SrAgZn2In in Imm2 by r²SCAN -> E_form -0.27 eV/atom
Ir2RhGa4 in I4/mmm, neutral Ga-on-Rh antisite, 28-atom cell by r2SCAN+SOC -> N(E) within ~0.4 eV of EF 0.384 states/eV per atom
Pb3CdS2Te2 in Pm, Na substituting for Cd, 1 in 4 by PBEsol (remark: doubtful) -> energy of substitution -1.01 eV
Ca2MgRh3, (10-10) film, about 10 Å thick (on the ordered crystal's own axes) by HISS -> N(E) within ~0.2 eV of EF 0.408 states/eV per atom
Ti3Mo2 in R-3m, (0001) surface plane, 9.1 Å thick film by r²SCAN -> calculated bandgap energy 0.00 eV
Nb3WMo2 in Cm, (010) surface plane, 9.6 Å thick film by r2SCAN+SOC (remark: doubtful: it includes the strain energy of another functional's geometry) -> surface formation energy 3.32 J m-2
Cr5BSi3 in P63/mcm, aluminum on the silicon site (AlSi), substituted fraction x = 1/12 by PBEsol -> N(E) within ~0.4 eV of EF 0.968 states/eV per atom, DOS spin polarization near EF -0.59 %, max. atomic spin moment ms 0.567 μ_B
LaPt2ZnSi in P4/nmm by PBEsol -> N(E) within ~0.2 eV of EF 0.744 states/eV per atom
Nb2Pt in I4/mcm, (101) surface plane, 8.0 Å thick film by r2SCAN+D3(BJ)-ATM+SOC -> N(E) within ~0.2 eV of EF 0.902 states/eV per atom
Sr3ZnIn in Cmcm, (001) surface, 8.5 Å film by PET-OMat-S (machine-learned potential) -> surface formation energy 0.40 J m-2
ZrMo2SiC4 in P3m1, (11-20) surface plane, 3.4 Å thick film by HSE06 -> calculated bandgap energy 0.00 eV
Li2Ba2ZrS5 in C2/m, zinc on the lithium site (ZnLi), substituted fraction x = 1/6 by vdW-DF3-opt1 -> energy of substitution 1.20 eV
BaFeTeO6 in P312 by AM05 -> max. atomic spin moment ms 1.742 μ_B
MgPSe3, two-dimensional (2D) nanosheet by r²SCAN -> E_form -0.72 eV/atom
Ca2Rh3P in R-3m, neutral vacancy on the calcium sublattice (VCa), 24-atom supercell, elemental reference states by OFR2 -> E_form 2.00 eV
Pt2AuCu5 in I4/mmm by r²SCAN -> N(E) within ~0.4 eV of EF 0.388 states/eV per atom
Pd2Cu2Sn in C2/m by r2SCAN+SOC -> N(E) within ~0.2 eV of EF 0.366 states/eV per atom
Ti7TaC4 in R3m, neutral vacancy on the titanium sublattice (VTi) (site 3 of 3), simulation box of 24 atoms by r²SCAN -> mean outward displacement of first-shell atoms from the defect site 0.053 Å, largest atomic shift in the host crystal 0.082 Å
Zr2CoNiSb2 in I-42d by BEEF-vdW (remark: doubtful: it includes the strain energy of another functional's geometry) -> E_form -0.63 eV/atom
cesium hexafluoroaurate in R-3m, (11-20) surface plane, 8.1 Å thick film by HSE12 -> IP 11.04 eV
Cs3RbTe2 in P-4m2, neutral vacancy on the cesium sublattice (VCs) (site 2 of 3), 24-atom supercell, elemental reference states by r²SCAN -> E_form 2.82 eV
Y2Pt6P in R-3m, (0001) surface plane, 11.3 Å thick film by HSE03 -> work function 4.68 eV
La4InSnGe4 in P4/m by MS2 (remark: doubtful: it includes the strain energy of another functional's geometry) -> E_form -0.86 eV/atom
potassium dichloroiodate in P63/mmc by LDA -> single-crystal elastic constant C44 -1.84 GPa
CoPd2 in Immm by PBEsol (remark: without LO-TO splitting) -> top zone-centre optical mode 228 cm⁻¹
Ti2Nb2CN3 in P4/mmm, (110) surface plane, 4.3 Å thick film by r²SCAN -> mean nearest-neighbour distance 2.110 Å, film thickness measured between the outermost atomic centers 2.409 Å, minimum nearest-neighbour distance 2.034 Å
In6NP5 in Pmm2, Fe substituting for In (site 4 of 4), 1 in 12 by r2SCAN+rVV10 (remark: doubtful: the moment doesn't fit the electron count, so bands are partly filled on this k-mesh) -> total magnetization of the cell 4.861 μ_B, max. atomic spin moment ms 3.521 μ_B
FePdSb4 in P21/c by HSE06 (remark: doubtful: it includes the strain energy of another functional's geometry) -> E_form 0.02 eV/atom
Ba2MgB2S6 in C2/m, (100) surface, 14.9 Å film by rSCAN -> IP 4.49 eV
MgGa2SiN4 in I-42m by PBEsol -> E_form -0.90 eV/atom
Y2ZnMnO6 in C2/m, iron on the manganese site (FeMn), substituted fraction x = 1/4 by HSE06 -> energy of substitution 1.70 eV
Ga3PAsSb in Cm, bismuth on the antimony site (BiSb) (site 2 of 2), with 8.33% bismuth by HSE06 -> calculated largest Eg near the Fermi energy 0.310 eV, calculated occupied-unoccupied gap 0.310 eV